Simulation summary

Within G₀W₀@r²SCAN, zircon-type scandium vanadate is found to have a computed minimum direct band gap (G0W0+SOC) of 4.68 eV and a computed G₀W₀+SOC gap difference E$_{g}$(direct) − E$_{g}$(fundamental) of 0.00 eV. Hf$_{3}$Al$_{3}$C$_{5}$ (hafnium aluminum carbide) (#194) was studied in DFT-r2SCAN, where its total magnetic moment per atom equals 0.0 Bohr magnetons per atom. Ba$_{2}$GdInSe$_{5}$ (barium gadolinium indium selenide) (#36) was studied in DFT-r2SCAN, where its crystal density equals 5.67 g cm⁻³, its E$_{hull}$ (compound itself excluded from the hull) equals -6 meV/atom and its atomization energy per atom equals 4.49 eV/atom. Within DFT-r2SCAN, Mg$_{5}$TeSe$_{4}$ (#119) is found to have a modulus of elasticity in shear of 17 GPa and an elastic modulus of 45 GPa. Pr$_{2}$Zn$_{2}$I (praseodymium zinc iodide) (#187) was studied in r²SCAN+rVV10, where its equilibrium crystal shape (ECS) elongation equals 1, its flatness of the equilibrium crystal shape equals 1.8, its largest {hkl} Wulff area fraction equals 32 %, its mean surface energy of the equilibrium morphology equals 0.84 J/m^2, its energy of formation of a 5 nm nanocrystal equals -0.572 eV/atom and its sphericity of the Wulff shape equals 0.91. Within DFT-HSE06, Ba$_{5}$Zn$_{2}$B$_{4}$O$_{12}$F$_{2}$ (#15) is found to have a V/N of 15 A^3/atom. ScBr (R-3m) was studied in DFT-r2SCAN, where its formation enthalpy equals -1.3 eV/atom. Within HSE06 with spin-orbit coupling where it matters, at 300 K, the Ba-Ca-Sn compound BaCaSn (#62) is found to have a valence-band DOS effective mass m$_{d}$* from HSE06 of 1.56 m_0. Within DFT-r2SCAN, the Hf-Hg compound Hf$_{5}$Hg$_{3}$ (#123) is found to have a crystal density of 14.57 g cm⁻³, an E$_{hull}$ (compound itself excluded from the hull) of 10 meV/atom, an atomization energy per atom of 4.30 eV/atom and a N(E$_{F}$) of 0.79 per eV per atom. Within DFT-HSE06, Ba24Pt3Ti20GeO72 (P3m1) is found to have a bandgap calculated with spin–orbit coupling (SOC) of 3.36 eV. The (100) surface of KMgBi (P4/nmm) was studied in DFT-r2SCAN, where its r2SCAN energy change on adsorption of H$_{2}$ without dissociation equals -0.07 eV. The (102) surface of W$_{2}$ThSi$_{2}$C (#123) was studied in r²SCAN+rVV10, where its vacuum work function equals 4.2 eV. BaC$_{2}$O$_{2}$N$_{4}$·3H$_{2}$O (#14) was studied in r²SCAN+rVV10, where its formation enthalpy equals -1.0 eV/atom. the Ca-Au-Cd compound CaAuCd (#62) was studied in DFT-r2SCAN, where its crystal density equals 8.22 g cm⁻³, its E$_{hull}$ (compound itself excluded from the hull) equals -38 meV/atom, its atomization energy per atom equals 2.87 eV/atom and its N(E$_{F}$) equals 0.42 per eV per atom. The (30-1) surface of HfTa$_{3}$N$_{6}$ (hafnium tantalum nitride) (#11) was studied in DFT-r2SCAN, where its surface energy σ equals 1.1 J/m^2. Within DFT-r2SCAN, the (112) surface of HfCuSi (Pnma) is found to have a surface energy σ of 2.0 J/m^2. Ba$_{2}$AuScO$_{4}$ (barium gold scandium oxide) (#123) was studied in DFT-r2SCAN, where its crystal density equals 6.79 g cm⁻³, its E$_{hull}$ (compound itself excluded from the hull) equals -41 meV/atom and its atomization energy per atom equals 5.62 eV/atom. Within DFT-r2SCAN, hcp lanthanum (#194) (nonmagnetic calculation) is found to have a crystal density of 6.07 g cm⁻³, an atomization energy per atom of 3.90 eV/atom and a N(E$_{F}$) of 1.759 per eV per atom. In experiments on La (hcp, P63/mmc), the density is 6.174 g/cm³. In experiments on La (hexagonal, P63/mmc), the cohesive energy is 4.47 eV per atom. Ca$_{2}$IrSi (calcium iridium silicide) (#11) was studied in DFT-r2SCAN, where its V/N equals 24 A^3/atom. Within DFT-r2SCAN, the (201) surface of Ho$_{3}$Cu$_{7}$Si$_{4}$ (holmium copper silicide) (#12) is found to have a surface energy σ of 1.6 J/m^2. Within DFT-r2SCAN, cubic perovskite lanthanum indate is found to have a total magnetic moment per atom of 0.0 Bohr magnetons per atom. Zn$_{16}$O$_{15}$N (#8) was studied in B3LYP, where its crystal density equals 5.48 g cm⁻³ and its E$_{hull}$ (compound itself excluded from the hull) equals 58 meV/atom. Zn2MnPd2O8 (C2/m) was studied in r²SCAN+U, where its formation enthalpy equals -1.2 eV/atom. Within DFT-r2SCAN, Hf$_{3}$N (hafnium nitride) (#167) is found to have a K$_{0}$ of 160 GPa.